Computed values

Crystal	Symmetry	System	Theory	Remark	ΔE_sub [eV]
MgH4O2I2	C2/m	point defect Te_I, 1 of 6 replaced	BEEF-vdW	doubtful: it includes the strain energy of another functional's geometry	2.40
TiHf4CN4	I4/m	point defect As_N, 1 of 16 replaced	MACE-MPA-0 (machine-learned potential)	-	4.69
TaHfN2	P-3m1	point defect Ti_Hf, 1 of 9 replaced	AM05	doubtful: it includes the strain energy of another functional's geometry	-0.32
Ga2In2Mg	P4/mbm	point defect Tl_In, 1 of 12 replaced	AM05	doubtful: it includes the strain energy of another functional's geometry	0.18
NiPdFe3Mn	Pm	point defect Au_Pd, 1 of 6 replaced	PBEsol	doubtful: the cell isn't fully relaxed	0.60
SnInSb2	R-3m	point defect Mg_In, 1 of 7 replaced	PET-MAD-S 1.6 (machine-learned potential)	-	-0.31
Bi2Sb2Te3	R-3m	point defect Pb_Bi, 1 of 8 replaced	LDA	doubtful: it includes the strain energy of another functional's geometry	0.32
Al6Zn2Fe	P31m	point defect Mg_Zn, 1 of 12 replaced	HSE06	-	0.76
Ag2YSr2	P4/mbm	point defect In_Ag, 1 of 12 replaced	PBEsol	-	-0.30
1T-SnSe2	-	point defect Ca_Sn, 1 of 9 replaced	rVV10	-	-1.44
HfGe5N8	R-3m	point defect P_N (next to 4 Ge), 1 of 16 replaced	HSE06	doubtful: it includes the strain energy of another functional's geometry	2.18
WMoSeTe3	P3m1	Fe substituting for Mo (site 1 of 2), 1 in 6	rVV10	-	1.51
InTi3N	Cmmm	point defect S_N, 1 of 6 replaced	vdW-DF2	doubtful: it includes the strain energy of another functional's geometry	1.65
NiAs-type TiSe	-	point defect Nb_Ti, 1 of 18 replaced	HSE06	-	0.89
AlGa2InAs4	P-42m	point defect Mg_In, 1 of 4 replaced	SevenNet-l3i5 (machine-learned potential)	-	-0.55
Cu2ZnSnS4	I-42m	Lu substituting for Sn, 1 in 4	PBEsol	-	-2.74